Pd$_{6}$Cu$_{5}$Bi (Cmmm, No. 65) | r2SCAN | absorption cross section per unit volume of a small sphere in water from 400 to 700 nm 19 μm²/μm³ | absorption cross section per unit volume of a small sphere in water from 700 to 1350 nm 4.8 μm²/μm³
Ti$_{3}$TaAl$_{2}$C$_{2}$ (P3m1, No. 156) | r2SCAN | absorption cross section per unit volume of a small sphere in water from 400 to 700 nm 12 μm²/μm³ | absorption cross section per unit volume of a small sphere in water from 700 to 1350 nm 6.1 μm²/μm³
Zr$_{2}$MnAl (P4/mmm, No. 123) | r2SCAN | absorption cross section per unit volume of a small sphere in water from 400 to 700 nm 16 μm²/μm³ | absorption cross section per unit volume of a small sphere in water from 700 to 1350 nm 3.6 μm²/μm³
Sr$_{2}$Cu$_{4}$Ga$_{3}$Al (P$\bar{4}$m2, No. 115) | r2SCAN | absorption cross section per unit volume of a small sphere in water from 400 to 700 nm 29 μm²/μm³ | absorption cross section per unit volume of a small sphere in water from 700 to 1350 nm 4.5 μm²/μm³
FeRhAu (Cmcm) | r2SCAN | absorption cross section per unit volume of a small sphere in water from 400 to 700 nm 13 μm²/μm³ | absorption cross section per unit volume of a small sphere in water from 700 to 1350 nm 4.1 μm²/μm³
ZrTeSe (C2/m, No. 12) | r²SCAN+rVV10 | absorption cross section per unit volume of a small sphere in water from 400 to 700 nm 18 μm²/μm³ | absorption cross section per unit volume of a small sphere in water from 700 to 1350 nm 3.0 μm²/μm³
La$_{2}$MgAg (P4/mmm, No. 123) | r2SCAN | absorption cross section per unit volume of a small sphere in water from 400 to 700 nm 24 μm²/μm³ | absorption cross section per unit volume of a small sphere in water from 700 to 1350 nm 6.2 μm²/μm³
BaPd$_{2}$Ag$_{3}$ (P6/mmm, No. 191) | r2SCAN | absorption cross section per unit volume of a small sphere in water from 400 to 700 nm 24 μm²/μm³ | absorption cross section per unit volume of a small sphere in water from 700 to 1350 nm 7.3 μm²/μm³
Zr3Fe2Co (P4/mmm) | r2SCAN | absorption cross section per unit volume of a small sphere in water from 400 to 700 nm 12 μm²/μm³ | absorption cross section per unit volume of a small sphere in water from 700 to 1350 nm 6.1 μm²/μm³
ThCu$_{4}$Au (F$\bar{4}$3m, No. 216) | r2SCAN | absorption cross section per unit volume of a small sphere in water from 400 to 700 nm 14 μm²/μm³ | absorption cross section per unit volume of a small sphere in water from 700 to 1350 nm 4.3 μm²/μm³
Zr$_{5}$CuIn$_{4}$ (P4/mmm, No. 123) | r2SCAN | absorption cross section per unit volume of a small sphere in water from 400 to 700 nm 15 μm²/μm³ | absorption cross section per unit volume of a small sphere in water from 700 to 1350 nm 6.7 μm²/μm³
YNi$_{4}$Cu (P$\bar{6}$m2, No. 187) | r2SCAN | absorption cross section per unit volume of a small sphere in water from 400 to 700 nm 17 μm²/μm³ | absorption cross section per unit volume of a small sphere in water from 700 to 1350 nm 4.1 μm²/μm³